Simulation summary

Within RPBE, the (221) surface of Fe3Pd5 (space group Cmmm) is found to have an adsorption energy of H by RPBE of -0.26 eV, an adsorption energy of S by RPBE of -1.532 eV and an adsorption energy of H less that of S by RPBE of 1.27 eV.
Within RPBE, the (10-10) surface of Y2Cu16Al (space group R3m) (slab: large) is found to have an adsorption energy of H by RPBE of -0.545 eV.
Within RPBE, a (110)-oriented Fe5Zn4 surface (space group I4/mmm) is found to have an adsorption energy of H by RPBE of 0.17 eV, an adsorption energy of S by RPBE of -1.52 eV and an adsorption energy of H less that of S by RPBE of 1.70 eV.
The (211) surface of MgNi4As2 (space group P42/mnm) was studied in RPBE, where its adsorption energy of H by RPBE equals -0.43 eV, its adsorption energy of CH3 by RPBE equals 0.85 eV and its adsorption energy of H less that of CH3 by RPBE equals -1.28 eV.
The (0001) surface of Ba2Rh3 (space group P-3m1) (slab: large) was studied in RPBE, where its adsorption energy of H by RPBE equals -0.188 eV.
The (102) surface of Ni3RuGe2 (space group Pmc21) was studied in RPBE, where its adsorption energy of H by RPBE equals -0.57 eV.
a (110)-oriented HfTaGe surface (space group I4/mmm) (slab: large) was studied in RPBE, where its adsorption energy of H by RPBE equals -0.91 eV, its adsorption energy of N by RPBE equals -2.32 eV and its adsorption energy of H less that of N by RPBE equals 1.406 eV.
Within RPBE, a (001)-oriented NaTlBi surface (space group C2/m) (remark: relaxed again to a volume 12% larger than its try's) is found to have an adsorption energy of H by RPBE of 0.72 eV.
The (010) surface of FeGaAl (space group Pmmm) was studied in RPBE, where its adsorption energy of H by RPBE equals -0.62 eV, its adsorption energy of CH3 by RPBE equals 0.51 eV and its adsorption energy of H less that of CH3 by RPBE equals -1.14 eV.
Within RPBE, a (110)-oriented half-Heusler LiMgBi surface (space group F-43m) is found to have an adsorption energy of H by RPBE of 0.54 eV.
Within RPBE, a (0001)-oriented Ta3WC2 surface (space group P-3m1) (slab: large) is found to have an adsorption energy of H by RPBE of -1.057 eV.
Within RPBE, a (010)-oriented YMoC2 surface (space group Pnma) (slab: large) is found to have an adsorption energy of H by RPBE of -0.67 eV.